GFN1-xTB (tight binding) gives Mo4S7Se (space group Cm) (remark: doubtful: it relaxed to a cell whose proportions differ from the given one's by over 8%) a direction-averaged hole mass m_h (harmonic mean) of 1.215 mₑ.
r2SCAN predicts that CsBr (space group Fm-3m) (fixed CsCl cell) (remark: doubtful) has a direction-averaged hole mass m_h (harmonic mean) of 1.525 mₑ.
LDA gives HfZrS3Se (space group P3m1) (remark: doubtful: the gap is so narrow that the bands may be inverted) a direction-averaged hole mass m_h (harmonic mean) of 0.275 mₑ.
PBEsol predicts that AsNbO4 (space group Pnna) has a direction-averaged hole mass m_h (harmonic mean) of 2.695 mₑ and a maximum zone-centre vibrational frequency of the computational cell of 923.1 cm⁻¹.
r2SCAN gives GeSn5N8 (space group I-4) (remark: doubtful) a direction-averaged hole mass m_h (harmonic mean) of 0.880 mₑ.
PBE predicts that MgZnSSe (space group P3m1) ((0001) biaxial strain, ε = +2%) has a direction-averaged hole mass m_h (harmonic mean) of 0.480 mₑ, a strain energy per atom of 5.600 meV per atom and a ⟨σ_∥⟩ (tension positive) of 1.954 GPa.
PBEsol gives TiSiC2 (space group R3m) a direction-averaged hole mass m_h (harmonic mean) of 1.392 mₑ, a Voigt–Reuss–Hill shear modulus of 64.03 GPa, a Young's modulus E in the Hill approximation of 172.7 GPa, a C11 of 349.2 GPa and a C12 of 113.5 GPa.
BLYP gives Al3PAs2 (space group Imm2) (fixed Ga3PAs2 cell) a direction-averaged hole mass m_h (harmonic mean) of 0.246 mₑ.
PBEsol gives MgZnSn2O6 (space group Cm) (remark: doubtful) a direction-averaged hole mass m_h (harmonic mean) of 3.304 mₑ.
r2SCAN gives PbGeC2 (space group P-4m2) a direction-averaged hole mass m_h (harmonic mean) of 0.132 mₑ.
PBEsol+D3 gives Ge3Si3N8 (space group Imm2) (+2.25% [100] uniaxial strain) (remark: doubtful) a direction-averaged hole mass m_h (harmonic mean) of 0.749 mₑ.
PBE+D3(BJ) gives Bi2S3 (space group Pnma) (+1% [010] uniaxial strain) a direction-averaged hole mass m_h (harmonic mean) of 1.851 mₑ, a strain energy per atom of 0.492 meV per atom and a uniaxial stress σ (positive in tension) of 0.722 GPa.
r2SCAN gives alpha-Rh2O3 ((0001) biaxial strain, ε = +1.6%) a direction-averaged hole mass m_h (harmonic mean) of 2.212 mₑ, a strain energy per atom of 5.727 meV per atom and a ⟨σ_∥⟩ (tension positive) of 5.401 GPa.
LDA predicts that Mo2SSe3 (space group P-3m1) ((0001) biaxial strain, ε = -0.75%) has a direction-averaged hole mass m_h (harmonic mean) of 0.941 mₑ, a strain energy per atom of 1.694 meV per atom and a ⟨σ_∥⟩ (tension positive) of -1.917 GPa.
r2SCAN+D3(BJ)-ATM predicts that Ga2Al2PAs3 (space group P-4m2) ((001) biaxial strain, ε = -1%) has a direction-averaged hole mass m_h (harmonic mean) of 0.230 mₑ.
PBEsol+U predicts that LuZn3PAs2 (space group P-6m2) (-1% [0001] uniaxial strain) has a direction-averaged hole mass m_h (harmonic mean) of 0.280 mₑ, a strain energy per atom of 1.324 meV per atom and a uniaxial stress σ (positive in tension) of -1.734 GPa.
rSCAN predicts that rock-salt NaBr (space group Fm-3m) (at 6 GPa) has a direction-averaged hole mass m_h (harmonic mean) of 0.845 mₑ.
vdW-DF2 gives MoSSe (space group Cm) (+1.5% biaxial strain in the (100) plane, other dimensions held) a direction-averaged hole mass m_h (harmonic mean) of 0.792 mₑ.
PW91 predicts that MgCd4S4Se (space group R3m) has a direction-averaged hole mass m_h (harmonic mean) of 0.403 mₑ.
PBE+D3(BJ) predicts that Hg3S2Se (space group C2) has a direction-averaged hole mass m_h (harmonic mean) of 1.313 mₑ.
r2SCAN predicts that Ti4PdPt3Sn4 (space group P-43m) ([110]–[001] shear strain: +4.5%) has a direction-averaged hole mass m_h (harmonic mean) of 0.748 mₑ, a strain energy per atom of 8.744 meV per atom and a τ of 3.142 GPa.
r2SCAN+rVV10 predicts that La2LuAl3O9 (space group P-3m1) has a direction-averaged hole mass m_h (harmonic mean) of 0.849 mₑ.
LDA predicts that InAlO3 (space group R-3c) has a direction-averaged hole mass m_h (harmonic mean) of 2.005 mₑ.
PBEsol predicts that Cd4ZnSe5 (space group I-4m2) (+1.6% uniaxial strain along [001], other dimensions held) has a direction-averaged hole mass m_h (harmonic mean) of 0.138 mₑ, a strain energy per atom of 1.098 meV per atom and a uniaxial stress σ (positive in tension) of 1.082 GPa.